Simulation summary

| crystal | symmetry | theory | result |
|---|---|---|---|
| Ca3GeN | Pm-3m, cubic | r²SCAN | Ca root mean square displacement (1D RMSD) at 298 K 0.109 Å; Ge root mean square displacement (1D RMSD) at 298 K 0.114 Å; N root mean square displacement (1D RMSD) at 298 K 0.081 Å |
| ordered Cd0.25Zn0.75Te | P-43m, cubic | r2SCAN+rVV10 | Cd root mean square displacement (1D RMSD) at 298 K 0.136 Å; Zn root mean square displacement (1D RMSD) at 298 K 0.130 Å; Te root mean square displacement (1D RMSD) at 298 K 0.113 Å |
| Na2C3O2 | C2/c | r²SCAN | Na root mean square displacement (1D RMSD) at 298 K 0.140 Å; C root mean square displacement (1D RMSD) at 298 K 0.125 Å; O root mean square displacement (1D RMSD) at 298 K 0.135 Å |
| NbCaF7 | P21/m, monoclinic | r²SCAN | Ca root mean square displacement (1D RMSD) at 298 K 0.108 Å; Nb root mean square displacement (1D RMSD) at 298 K 0.085 Å; F root mean square displacement (1D RMSD) at 298 K 0.125 Å |
| AgYGe | F-43m, cubic | r²SCAN | Y root mean square displacement (1D RMSD) at 298 K 0.101 Å; Ag root mean square displacement (1D RMSD) at 298 K 0.107 Å; Ge root mean square displacement (1D RMSD) at 298 K 0.089 Å |
| SrAl2Ge2O8 | P-3 | r²SCAN | Sr root mean square displacement (1D RMSD) at 298 K 0.095 Å; Al root mean square displacement (1D RMSD) at 298 K 0.078 Å; Ge root mean square displacement (1D RMSD) at 298 K 0.076 Å; O root mean square displacement (1D RMSD) at 298 K 0.104 Å |
| MgCuAs | P4/nmm | r²SCAN | Mg root mean square displacement (1D RMSD) at 298 K 0.110 Å; Cu root mean square displacement (1D RMSD) at 298 K 0.127 Å; As root mean square displacement (1D RMSD) at 298 K 0.091 Å |
| Sc6TeO12 | R-3 | r²SCAN | Sc root mean square displacement (1D RMSD) at 298 K 0.066 Å; Te root mean square displacement (1D RMSD) at 298 K 0.049 Å; O root mean square displacement (1D RMSD) at 298 K 0.076 Å |
| Na2Ca3Br8 | C2/m | r2SCAN+rVV10 | Na root mean square displacement (1D RMSD) at 298 K 0.200 Å; Ca root mean square displacement (1D RMSD) at 298 K 0.163 Å; Br root mean square displacement (1D RMSD) at 298 K 0.178 Å |
| CaSb4Te7 | P-3m1, trigonal | r2SCAN+rVV10 | Ca root mean square displacement (1D RMSD) at 298 K 0.107 Å; Sb root mean square displacement (1D RMSD) at 298 K 0.122 Å; Te root mean square displacement (1D RMSD) at 298 K 0.107 Å |
| AlBiO3 | Pcca, orthorhombic | r²SCAN | Bi root mean square displacement (1D RMSD) at 298 K 0.080 Å; Al root mean square displacement (1D RMSD) at 298 K 0.070 Å; O root mean square displacement (1D RMSD) at 298 K 0.094 Å |
| YOF | Pbca, orthorhombic | r²SCAN | Y root mean square displacement (1D RMSD) at 298 K 0.063 Å; O root mean square displacement (1D RMSD) at 298 K 0.073 Å; F root mean square displacement (1D RMSD) at 298 K 0.089 Å |
| Sr2CoSe3O9 | P-1, triclinic | r2SCAN+U | Sr root mean square displacement (1D RMSD) at 298 K 0.102 Å; Co root mean square displacement (1D RMSD) at 298 K 0.095 Å; Se root mean square displacement (1D RMSD) at 298 K 0.094 Å; O root mean square displacement (1D RMSD) at 298 K 0.121 Å |
| Ag2BaO4 | I41/a, tetragonal | r²SCAN | Ag root mean square displacement (1D RMSD) at 298 K 0.077 Å; Ba root mean square displacement (1D RMSD) at 298 K 0.091 Å; O root mean square displacement (1D RMSD) at 298 K 0.097 Å |
| In2Cs3Br9 | P63/mmc, hexagonal | r2SCAN+rVV10 | Cs root mean square displacement (1D RMSD) at 298 K 0.180 Å; In root mean square displacement (1D RMSD) at 298 K 0.142 Å; Br root mean square displacement (1D RMSD) at 298 K 0.165 Å |
| CdTlBr3 | Pnma, orthorhombic | r2SCAN+rVV10 | Tl root mean square displacement (1D RMSD) at 298 K 0.182 Å; Cd root mean square displacement (1D RMSD) at 298 K 0.146 Å; Br root mean square displacement (1D RMSD) at 298 K 0.145 Å |
| Au3Rb5O2 | Pbam, orthorhombic | r2SCAN+rVV10 | Rb root mean square displacement (1D RMSD) at 298 K 0.164 Å; Au root mean square displacement (1D RMSD) at 298 K 0.165 Å; O root mean square displacement (1D RMSD) at 298 K 0.124 Å |
| Bi2SrBaO6 | P21, monoclinic | r²SCAN | Ba root mean square displacement (1D RMSD) at 298 K 0.100 Å; Sr root mean square displacement (1D RMSD) at 298 K 0.097 Å; Bi root mean square displacement (1D RMSD) at 298 K 0.072 Å; O root mean square displacement (1D RMSD) at 298 K 0.114 Å |
| orthorhombic perovskite GaYO3 | - | r²SCAN | Y root mean square displacement (1D RMSD) at 298 K 0.065 Å; Ga root mean square displacement (1D RMSD) at 298 K 0.059 Å; O root mean square displacement (1D RMSD) at 298 K 0.072 Å |
| PdGd2BaO5 | P4/mbm, tetragonal | r²SCAN | Ba root mean square displacement (1D RMSD) at 298 K 0.086 Å; Gd root mean square displacement (1D RMSD) at 298 K 0.066 Å; Pd root mean square displacement (1D RMSD) at 298 K 0.060 Å; O root mean square displacement (1D RMSD) at 298 K 0.092 Å |
| BeCN2 | I-4m2, tetragonal | r²SCAN | Be root mean square displacement (1D RMSD) at 298 K 0.086 Å; C root mean square displacement (1D RMSD) at 298 K 0.077 Å; N root mean square displacement (1D RMSD) at 298 K 0.085 Å |
| half-Heusler SnRhTa | - | r²SCAN | Ta root mean square displacement (1D RMSD) at 298 K 0.058 Å; Rh root mean square displacement (1D RMSD) at 298 K 0.060 Å; Sn root mean square displacement (1D RMSD) at 298 K 0.064 Å |
| Gd7LuO12 | I212121 | r²SCAN | Gd root mean square displacement (1D RMSD) at 298 K 0.065 Å; Lu root mean square displacement (1D RMSD) at 298 K 0.063 Å; O root mean square displacement (1D RMSD) at 298 K 0.078 Å |
| hexagonal antiperovskite BiBa3N | - | r2SCAN+rVV10 | Ba root mean square displacement (1D RMSD) at 298 K 0.132 Å; Bi root mean square displacement (1D RMSD) at 298 K 0.123 Å; N root mean square displacement (1D RMSD) at 298 K 0.117 Å |
| SnMnAg2S4 | I-42m, tetragonal | r²SCAN | Ag root mean square displacement (1D RMSD) at 298 K 0.194 Å; Mn root mean square displacement (1D RMSD) at 298 K 0.132 Å; Sn root mean square displacement (1D RMSD) at 298 K 0.113 Å; S root mean square displacement (1D RMSD) at 298 K 0.132 Å |
| Fe6GaGe | P4/mmm | r²SCAN | Fe root mean square displacement (1D RMSD) at 298 K 0.070 Å; Ga root mean square displacement (1D RMSD) at 298 K 0.069 Å; Ge root mean square displacement (1D RMSD) at 298 K 0.069 Å |
| Tl4HgBr6 | P4/mnc | r2SCAN+rVV10 | Tl root mean square displacement (1D RMSD) at 298 K 0.185 Å; Hg root mean square displacement (1D RMSD) at 298 K 0.185 Å; Br root mean square displacement (1D RMSD) at 298 K 0.153 Å |
| OsSc4Cl4 | C2/c, monoclinic | r²SCAN | Sc root mean square displacement (1D RMSD) at 298 K 0.085 Å; Os root mean square displacement (1D RMSD) at 298 K 0.068 Å; Cl root mean square displacement (1D RMSD) at 298 K 0.107 Å |
| Ag3SbS4 | I-42m | r²SCAN | Ag root mean square displacement (1D RMSD) at 298 K 0.220 Å; Sb root mean square displacement (1D RMSD) at 298 K 0.114 Å; S root mean square displacement (1D RMSD) at 298 K 0.157 Å |
| Sc5RbTe8 | C2/m, monoclinic | r2SCAN+rVV10 | Rb root mean square displacement (1D RMSD) at 298 K 0.253 Å; Sc root mean square displacement (1D RMSD) at 298 K 0.105 Å; Te root mean square displacement (1D RMSD) at 298 K 0.102 Å |
| RhTaGe | Pnma, orthorhombic | r²SCAN | Ta root mean square displacement (1D RMSD) at 298 K 0.065 Å; Rh root mean square displacement (1D RMSD) at 298 K 0.061 Å; Ge root mean square displacement (1D RMSD) at 298 K 0.063 Å |
| W2GdRbO8 | C2/c, monoclinic | r²SCAN | Rb root mean square displacement (1D RMSD) at 298 K 0.104 Å; Gd root mean square displacement (1D RMSD) at 298 K 0.070 Å; W root mean square displacement (1D RMSD) at 298 K 0.064 Å; O root mean square displacement (1D RMSD) at 298 K 0.088 Å |